compound	symmetry	method	heat of formation [eV atom⁻¹]
K3LuV2O8	P-3m1	r2SCAN	-2.80